## MgAl<sub>10</sub>O<sub>16</sub> (space group R3m, rhombohedral)
r2SCAN meta-GGA results
mean linear thermal expansion (1000 K): 7.7 ppm/K
mean linear thermal expansion (1300 K): 7.9 ppm/K

## BaHf(BO<sub>3</sub>)<sub>2</sub> (space group R-3c, rhombohedral)
r2SCAN meta-GGA results
mean linear thermal expansion (1000 K): 6.2 ppm/K
mean linear thermal expansion (1300 K): 6.3 ppm/K

## LaY<sub>3</sub>O<sub>6</sub> (space group Ia-3, cubic)
r2SCAN meta-GGA results
mean linear thermal expansion (100 K): 2.2 ppm/K
mean linear thermal expansion (200 K): 5.3 ppm/K
mean linear thermal expansion (300 K): 6.7 ppm/K
mean linear thermal expansion (400 K): 7.3 ppm/K
mean linear thermal expansion (500 K): 7.6 ppm/K
mean linear thermal expansion (700 K): 7.9 ppm/K

## Hf3GeO8 (space group P-43m)
r2SCAN meta-GGA results
mean linear thermal expansion (100 K): 2.7 ppm/K
mean linear thermal expansion (200 K): 4.9 ppm/K
mean linear thermal expansion (300 K): 6.1 ppm/K
mean linear thermal expansion (400 K): 6.8 ppm/K
mean linear thermal expansion (500 K): 7.2 ppm/K
mean linear thermal expansion (700 K): 7.6 ppm/K

## AuSb2 (space group Pa-3)
r2SCAN meta-GGA results
mean linear thermal expansion (1000 K): 11.2 ppm/K
mean linear thermal expansion (1300 K): 11.3 ppm/K

## alpha-lead(II) oxide
r2SCAN+rVV10 results
mean linear thermal expansion (100 K): 12.8 ppm/K
mean linear thermal expansion (200 K): 15.1 ppm/K
mean linear thermal expansion (300 K): 15.8 ppm/K
mean linear thermal expansion (400 K): 16.2 ppm/K
mean linear thermal expansion (500 K): 16.3 ppm/K
mean linear thermal expansion (700 K): 16.5 ppm/K

## A15 V<sub>3</sub>Ir
r2SCAN meta-GGA results
mean linear thermal expansion (1000 K): 6.7 ppm/K
mean linear thermal expansion (1300 K): 6.8 ppm/K

## vanadium monoxide (VO) (space group Pmmn, orthorhombic)
r2SCAN+U results
mean linear thermal expansion (1000 K): 10.7 ppm/K
mean linear thermal expansion (1300 K): 10.8 ppm/K

## D022 vanadium trialuminide (space group I4/mmm, tetragonal)
r2SCAN meta-GGA results
mean linear thermal expansion (100 K): 3.4 ppm/K
mean linear thermal expansion (200 K): 7.7 ppm/K
mean linear thermal expansion (300 K): 9.3 ppm/K
mean linear thermal expansion (400 K): 10.0 ppm/K
mean linear thermal expansion (500 K): 10.3 ppm/K
mean linear thermal expansion (700 K): 10.7 ppm/K

## half-Heusler MgPdSb (space group F-43m)
r2SCAN meta-GGA results
mean linear thermal expansion (1000 K): 14.3 ppm/K
mean linear thermal expansion (1300 K): 14.4 ppm/K

## ZnV<sub>2</sub>O<sub>4</sub> (space group I4<sub>1</sub>/a, tetragonal)
r2SCAN+U results
mean linear thermal expansion (100 K): 1.1 ppm/K
mean linear thermal expansion (200 K): 3.8 ppm/K
mean linear thermal expansion (300 K): 5.5 ppm/K
mean linear thermal expansion (400 K): 6.3 ppm/K
mean linear thermal expansion (500 K): 6.8 ppm/K
mean linear thermal expansion (700 K): 7.3 ppm/K

## pyrite-type nickel disulfide
r2SCAN meta-GGA results
mean linear thermal expansion (100 K): 5.9 ppm/K
mean linear thermal expansion (200 K): 10.1 ppm/K
mean linear thermal expansion (300 K): 11.4 ppm/K
mean linear thermal expansion (400 K): 11.9 ppm/K
mean linear thermal expansion (500 K): 12.2 ppm/K
mean linear thermal expansion (700 K): 12.4 ppm/K